DFT results

With r²SCAN, we obtain for Ba3Al3Ge2SbO14 (P321) (remark: without LO-TO splitting) an ω$_{max}$(Γ) of 870 1/cm.